Q: What does rMS-RPBEl give for tetragonal Nb8Mn [I4/mmm, tetragonal]?
A: The calculated E_gap is 0.0 eV.

Task: estimate the r²SCAN-L result for fcc Ir [Fm-3m].
Answer: N(E) within ~0.2 eV of EF 0.984 states/eV per atom and average Fermi velocity 7.444 10⁵ m/s

Q: What does HSE12s give for Cr2Pd3Pt5 [Pm] (spins ferromagnetic) (remark: doubtful: the cell isn't fully relaxed)?
A: The N(E) within ~0.2 eV of EF is 0.448 states/eV per atom, the electron spin polarization in an energy window around EF is 34.89 % and the highest spin moment of any atom is 3.726 Bohr magnetons.

Task: estimate the DFT-PBEsol result for monoclinic Mg2Nb2O7 [C2/m, monoclinic].
Answer: ΔEf -2.8 eV/atom

Q: What does MGGAC give for trigonal Ni2CuIn2 [P-3m1, trigonal] (+3% biaxial strain in the (0001) plane)?
A: The N(E) within ~0.2 eV of EF is 0.547 states/eV per atom.

Task: estimate the PET-OMAD-S (machine-learned potential) result for tetragonal ScPt5Pb2 [I4/mmm, tetragonal] (remark: without LO-TO splitting).
Answer: maximum zone-center phonon frequency (no LO-TO splitting) 236 1/cm

Q: What does DFT-PBEsol give for cubic UNiCu4 [F-43m, cubic] (remark: without LO-TO splitting)?
A: The maximum zone-center phonon frequency (no LO-TO splitting) is 356 1/cm.

Task: estimate the DFT-PBEsol result for CsHBr2 [I4/mcm] (+2.25% shear strain between [110] and [001]) (remark: doubtful).
Answer: orientationally averaged effective hole mass (harmonic average) 1.101 mₑ